First-principles data

La3Pt3Ga8 (C2/m)
functional: DFT (r2SCAN)
mean Bader charge (La): 1.48 e
mean Bader charge (Pt): -1.43 e
mean Bader charge (Ga): -0.02 e

Ru2InSn (Fm-3m, #225)
functional: DFT (r2SCAN)
mean Bader charge (Ru): -0.65 e
mean Bader charge (In): 0.67 e
mean Bader charge (Sn): 0.62 e

DyGa3 (P6_3/mmc, #194)
functional: DFT (r2SCAN)
mean Bader charge (Dy): 1.42 e
mean Bader charge (Ga): -0.47 e

SrCaTe2 (R-3m, #166)
functional: r2SCAN+rVV10
mean Bader charge (Sr): 1.48 e
mean Bader charge (Ca): 1.49 e
mean Bader charge (Te): -1.48 e

La2AgAu4Si3 (P-4m2, #115)
functional: DFT (r2SCAN)
mean Bader charge (La): 1.66 e
mean Bader charge (Ag): -0.08 e
mean Bader charge (Au): -1.04 e
mean Bader charge (Si): 0.30 e

Cd2PdNpO6 (C2/m, #12)
functional: r2SCAN+U
mean Bader charge (Cd): 1.34 e
mean Bader charge (Pd): 0.95 e
mean Bader charge (Np): 2.82 e
mean Bader charge (O): -1.07 e

Fe2P3Se (Pm, #6)
functional: DFT (r2SCAN)
mean Bader charge (Fe): 0.45 e
mean Bader charge (P): -0.20 e
mean Bader charge (Se): -0.31 e

La2MgGa4Al3 (P-4m2, #115)
functional: DFT (r2SCAN)
mean Bader charge (La): 1.41 e
mean Bader charge (Mg): 1.49 e
mean Bader charge (Ga): -1.79 e
mean Bader charge (Al): 0.95 e